Calculated properties

Formula & Symmetry & Case & Theory & Remark & E_surf [J/m^2] \\
\hline
Cu3Ni & P4/mmm & (110) face, thickness t = 8.8 Å & DFT (PBEsol) & - & 2.07 \\
SrPdF6 & R-3m & (11-20) surface, 14.5 Å film & WC & doubtful: it includes the strain energy of another functional's geometry & 0.14 \\
Ga2NiRhLa & P4/nmm & (100) face, thickness t = 4.3 Å & hybrid DFT (HSE06) & doubtful: it includes the strain energy of another functional's geometry & 1.19 \\
Ni3Te2Se4 & C2/m & (110) face, thickness t = 10.8 Å & DFT-LDA & doubtful: it includes the strain energy of another functional's geometry & 0.95 \\
Na3BrI2 & Immm & (001) face, thickness t = 13.3 Å & rSCAN & doubtful: it includes the strain energy of another functional's geometry & 0.20 \\
NbRh & Pmma & (001) surface, 14.4 Å film & hybrid DFT (HSE06) & doubtful: it includes the strain energy of another functional's geometry & 2.51 \\
CsLiCd3O4 & Cm & (010) surface, 3.7 Å film & hybrid DFT (HSE06) & doubtful: it includes the strain energy of another functional's geometry & 0.39 \\
AuPd2Y3Mg3 & P-62m & (10-10) face, thickness t = 12.9 Å & DFT (r2SCAN) & - & 1.22 \\
W8Ti & I4/mmm & (100) face, thickness t = 9.5 Å & EAM (force field) & - & 3.10 \\
PdV & Pnma & (110) face, thickness t = 7.9 Å & MEAM (force field) & - & 2.43 \\
Cd4MgSe2Te3 & R3m & (11-20) face, thickness t = 8.9 Å & SCAN & doubtful: it includes the strain energy of another functional's geometry & 0.30 \\
RuRh2NiAl4 & P4mm & (110) surface, 8.4 Å film & hybrid DFT (HSE06) & doubtful: it includes the strain energy of another functional's geometry & 2.17 \\
IrHf2 & I4/mmm & (100) face, thickness t = 4.9 Å & DFT (r2SCAN) & - & 2.70 \\
TaZr2SiC4 & P3m1 & (11-20) face, thickness t = 6.8 Å & PET-MAD-S 1.6 (machine-learned potential) & - & 1.78 \\
Pd5Sc4Ca & P4/mmm & (110) face, thickness t = 9.4 Å & DFT (r2SCAN) & - & 1.17 \\
SnK2Br4 & C2/m & (100) face, thickness t = 12.4 Å & r2SCAN+SOC & doubtful: it includes the strain energy of another functional's geometry & 0.11 \\